DFT results

Mo0.5W0.5Se2 on PbI2 by r2SCAN+rVV10 with HSE06 band edges => electron barrier from the lower sheet into the upper 0.578 eV
orthorhombic LiC(101) on a cubic NaCl(100) substrate by r2SCAN+rVV10 => work of separation 0.421 J/m², shortest distance across 2.39 Å, interface dipole 0.228 eV
MoSeS/WS₂ heterobilayer by r2SCAN+rVV10 => binding energy 17.7 meV/Å², spacing 3.41 Å, interface dipole 0.0282 eV
P42/nmc HfO2(101) on R-3m Bi2Se3(0001) by r2SCAN+rVV10 with HSE06 band edges => valence offset (film less substrate) -2.40 eV, conduction offset (film less substrate) 3.69 eV
cubic ZrN(100) on a C15 LuIr₂(100) substrate by r2SCAN+rVV10 => work of separation 2.83 J/m², shortest distance across 2.06 Å, contact potential -2.76 eV
Fm-3m RbF(100) on I-4 Cu2ZnSnS4(001), fit 2 by r2SCAN+rVV10 with HSE06 band edges => valence offset (film less substrate) -3.72 eV, conduction offset (film less substrate) 2.69 eV
hexagonal NiSb(101̄1) on a stannite Ag₂ZnSnS₄(110) substrate by r2SCAN+rVV10 (remark: this method failed a lab check: work of separation) => work of separation 1.42 J/m²
hexagonal Ti(101̄0) on a tetragonal CuBSe₂(110) substrate by r2SCAN+rVV10 (remark: this method failed a lab check: work of separation) => work of separation 3.13 J/m²
fcc Pt(100) on a tetragonal BaO₂(110) substrate, coincidence cell 3 by r2SCAN+rVV10 (remark: this method failed a lab check: work of separation) => work of separation 1.18 J/m²
orthorhombic CuTe(001) on a tetragonal Zr₂Ni(101) substrate by r2SCAN+rVV10 => work of separation 2.61 J/m², shortest distance across 2.55 Å, contact potential 1.25 eV
orthorhombic Sr₃As₄(110) on a cubic NaBr(100) substrate by r2SCAN+rVV10 with HSE06 band edges => valence offset (film less substrate) 3.61 eV, conduction offset (film less substrate) -0.601 eV
P4/mmm MnPt(110) on F-43m CdTe(110) by r2SCAN+rVV10 with HSE06 band edges (remark: this method failed a lab check: a barrier's change between two metals on one substrate) => electron barrier -0.0311 eV, hole barrier 1.32 eV
monoclinic PbTi₃O₇(001) on a rhombohedral NaYS₂(0001) substrate by r2SCAN+rVV10 => work of separation 0.961 J/m², shortest distance across 2.31 Å, interface dipole 2.28 eV
P4/nmm PrSF(001) on I4/mmm CaO2(001) by r2SCAN+rVV10 with HSE06 band edges (remark: 4f levels left out) => valence offset (film less substrate) 1.16 eV, conduction offset (film less substrate) -1.87 eV
β′-NbRu(101) on a tetragonal AlInP₂(100) [zincblende (110)] substrate by r2SCAN+rVV10 (remark: this method failed a lab check: work of separation) => work of separation 2.69 J/m²
Ni(001) on top of CeO₂(111) (fluorite structure) by r2SCAN+rVV10 => spacing 1.51 Å